{"formula": "non-crystalline Al2O3 layer over a non-crystalline InGaZnO4 underlayer", "case": "In atom (bonded to 4 O at 2.12 to 2.16 Å and 1 S at 2.55 Å; bonded to the added S; 0.7 Å into the amorphous Al2O3 from the interface) at an O vacancy with added S (charge 0; 1.6 Å into the amorphous InGaZnO4 from the interface) in a stack", "xc": "r2SCAN ΔSCF on HSE06 geometries", "remark": "atoms' shifts narrowly missed their lab check; one small model of the interface", "core-level In 3d binding-energy shift (relative to the same atom without the defect) [eV]": 0.00}
{"formula": "amorphous 1:1:4 indium-gallium-zinc oxide", "case": "In atom (with a share of the trapped electrons; neighbours O at 2.07, 2.11 and 2.19 Å; nearest metal In at 2.75 Å; 4.09 Å from the defect) at interstitial H (charge -1; as a hydroxyl; nearest metals Zn at 2.5 Å, In at 2.6 Å, Zn at 2.9 Å, In at 2.9 Å and Zn at 3.4 Å)", "xc": "r2SCAN ΔSCF", "remark": "not checked against measurements; a learned potential made the glass; metals trap two of the electrons, and in HSE06 such forms are almost never as stable as charge +1; includes a lasting rearrangement of the glass; without the cell's charged background, about 0.2 eV higher per unit of positive charge", "core-level In 3d binding-energy shift (relative to its element's mean in the defect-free film) [eV]": -0.09}
{"formula": "amorphous In-Ga-Zn oxide (In:Ga:Zn = 4:1:1)", "case": "In atom (neighbours O at 2.07, 2.11, 2.18 and 2.21 Å; H at 1.98 Å; nearest metal In at 3.26 Å; 1.98 Å from the defect) at an O vacancy holding one H (charge -1; as H on metal; the missing O was bonded to 4 In; nearest metals In at 1.8 Å, In at 2.1 Å, In at 2.5 Å, In at 2.5 Å and Ga at 3.4 Å)", "xc": "LAK ΔSCF on r2SCAN geometries", "remark": "not checked against measurements; a learned potential made the glass; it may ionize in a larger cell; metals trap two of the electrons, and in HSE06 such forms are almost never as stable as charge +1; without the cell's charged background, about 0.2 eV higher per unit of positive charge", "core-level In 3d binding-energy shift (relative to its element's mean in the defect-free film) [eV]": 0.23}
{"formula": "glassy In2O3", "case": "In atom (neighbours O at 2.04, 2.04, 2.05 and 2.12 Å; nearest metal In at 3.21 Å), defect-free, quenched sample 7", "xc": "r2SCAN ΔSCF", "remark": "not checked against measurements; a learned potential made the glass", "core-level In 3d binding-energy shift (relative to its element's mean in the defect-free film) [eV]": 0.35}
{"formula": "amorphous In-Ga-Zn oxide (In:Ga:Zn = 5:1:6)", "case": "In atom (with a share of the trapped electrons; neighbours O at 2.06, 2.13 and 2.15 Å; nearest metal In at 2.73 Å; 2.67 Å from the defect) at interstitial H (charge -1; as a hydroxyl; nearest metals Zn at 2.6 Å, In at 2.7 Å, Ga at 2.8 Å, Zn at 2.8 Å and In at 2.8 Å)", "xc": "r2SCAN ΔSCF", "remark": "not checked against measurements; a learned potential made the glass; it may ionize in a larger cell; metals trap two of the electrons, and in HSE06 such forms are almost never as stable as charge +1; without the cell's charged background, about 0.2 eV higher per unit of positive charge", "core-level In 3d binding-energy shift (relative to its element's mean in the defect-free film) [eV]": -0.46}
{"formula": "non-crystalline Al2O3 layer over a non-crystalline In3GaZn2O8 underlayer", "case": "In atom (bonded to 4 O at 2.04 to 2.32 Å and 1 Zn at 2.95 Å; 2.0 Å from the defect's centre; 7.0 Å into the amorphous In3GaZn2O8 from the interface) at an O vacancy (charge 0; 5.2 Å into the amorphous In3GaZn2O8 from the interface) in a stack", "xc": "PBEsol ΔSCF on HSE06 geometries", "remark": "atoms' shifts narrowly missed their lab check; one small model of the interface", "core-level In 3d binding-energy shift (relative to the same atom without the defect) [eV]": -0.15, "initial-state part of the In 3d shift (relative to the same atom without the defect) [eV]": 0.30, "final-state (screening) part of the In 3d shift (relative to the same atom without the defect) [eV]": -0.45}
{"formula": "a-InZnO (In:Zn = 5:1)", "case": "nearest metal to an H on metal at interstitial H (charge -1)", "xc": "LAK ΔSCF on r2SCAN geometries", "remark": "not checked against measurements; a learned potential made the glass; without the cell's charged background, about 0.2 eV higher per unit of positive charge; some sites aren't minima in HSE06; some sites include a lasting rearrangement of the glass; most sites probably have a lower form", "core-level In 3d binding-energy shift (relative to its element's mean in the defect-free film, mean over 25 sites where that is In) [eV]": -0.12, "core-level In 3d binding-energy shift (relative to its element's mean in the defect-free film, lowest of 25 sites where that is In) [eV]": -0.87, "core-level In 3d binding-energy shift (relative to its element's mean in the defect-free film, highest of 25 sites where that is In) [eV]": 0.31, "core-level In 3d binding-energy shift (relative to its element's mean in the defect-free film, mean over the 6 sites where it's bonded to 4 O and 1 H) [eV]": -0.16, "core-level In 3d binding-energy shift (relative to its element's mean in the defect-free film, mean over the 18 sites where it's bonded to 5 O and 1 H) [eV]": -0.11}
{"formula": "monoclinic gallia", "case": "Zn_{Ga}–In_{Ga} pair, charge -1, on the Ga site with 6 O at 1.94 to 2.07 Å, atom: In with 6 O at 2.09 to 2.21 Å, part of the defect", "xc": "PBEsol ΔSCF on r2SCAN geometries", "remark": "such values missed their lab check, which had only other elements", "core-level In 3d binding-energy shift (relative to In on Ga's site at charge 0) [eV]": -0.44}